Calculations on substitutional H at a top-layer Si site of the Si-terminated TaSi2(10-12) surface (H off-centre in the vacancy, vacancy formation energy included) with BEEF-vdW on rescaled rev-vdW-DF2 geometries (remark: the same calculation in rev-vdW-DF2 missed its lab check on pure metals) yield a defect formation energy of substitutional H at Si site, referenced to gaseous ½ H2 and elemental solid Si of 0.78 eV and an E_segr from a like site at 4.2 Å depth to this site (negative if exothermic) of -1.82 eV.

Calculations on Zr on Cu's site in amorphous Cu50Ta50 (mean over sites) with RPBE on r2SCAN geometries (remark: not checked against measurements; a learned potential made the glass; only 2 sites gave a value) yield a ΔE_sub, reference: bulk Zr, bulk Cu of 0.59 eV.

Calculations on a single cobalt atom substituted into the ruthenium lattice 2.3 Å beneath the (10-11) face with RPBE on rescaled rev-vdW-DF2 geometries (remark: the same calculation in rev-vdW-DF2 missed its lab check on pure metals; its moment differs between functionals, so its structure may too; a lower magnetic state may have been missed) yield an energy change on replacing one Ru with Co (solid Ru and ferromagnetic solid Co reservoirs) of 0.44 eV.

Calculations on Hf in place of one Si atom 2.8 Å below the Si/Ti-terminated C54-TiSi2(131) surface (axes a < b < c) with rev-vdW-DF2 (remark: this method missed its lab check on pure metals) yield a Hf_Si defect formation energy with chemical potentials from solid Hf and solid Si of 1.03 eV and an E_segr from a like site at 4.6 Å depth to this site (negative if exothermic) of -0.16 eV.

Calculations on one Ni atom replacing one Al atom 5.7 Å under the Al-terminated (100) face of NiAl with rev-vdW-DF2 (remark: this method missed its lab check on pure metals; the clean slab may be magnetic) yield an energy change on replacing one Al with Ni (solid Al and ferromagnetic solid Ni reservoirs) of 1.05 eV.

Calculations on Au on Nb's site in amorphous NbN (mean over sites) with DFT (r2SCAN) (remark: not checked against measurements; a learned potential made the glass) yield a ΔE_sub, reference: bulk Au, bulk Nb of 3.15 eV.

With DFT (r2SCAN), we obtain for substitutional Re on the Ta site in amorphous Ta50N32O18 (mean of the per-site values) (remark: not checked against measurements; a learned potential made the glass) a ΔE_sub, reference: bulk Re, bulk Ta of 1.36 eV.

Calculations on a single Si_N substitution 2.1 Å below the (100) surface of TiN with r2SCAN+rVV10 on rescaled rev-vdW-DF2 geometries (remark: the same calculation in rev-vdW-DF2 missed its lab check on pure metals) yield a substitution energy of Si for N, Si from solid Si, N returned to gaseous NH3 minus 3/2 H2 of 6.01 eV.